Calculated properties

We ran Boltzmann equation in r2SCAN on Ca₂Hf₇O₁₆ [R3̄, #148] and found that its r2SCAN BTE coherent share of κ_lat at room temperature is 13.30 %, its lattice thermal conductivity anisotropy ratio κ_max/κ_min at room temperature (BTE, r2SCAN) is 1.01, its lattice thermal conductivity along the least conductive direction at room temperature (BTE, r2SCAN) is 4.74 W/m-K, its r2SCAN average phonon linewidth-to-frequency ratio at room temperature is 2.7 % and its r²SCAN-calculated mean κ_ph at room temperature is 4.75 W/m-K.